Computed values

LAK on r2SCAN geometries run on InGaZnO4 in a low-density amorphous state at 5.24 g/cm³, O atom (bonded to 1 In and 2 Ga; 2.88 Å from the defect) at interstitial H (charge -1; as a hydroxyl; nearest metals Ga at 2.4 Å, Zn at 2.8 Å, In at 2.9 Å, Ga at 3.0 Å and Ga at 3.2 Å) (remark: such values missed their lab check; a learned potential made the glass; it may ionize in a larger cell; metals trap two of the electrons, and in HSE06 such forms are almost never as stable as charge +1; includes a lasting rearrangement of the glass) finished: quadrupole coupling C_Q of ¹⁷O = 3.95 MHz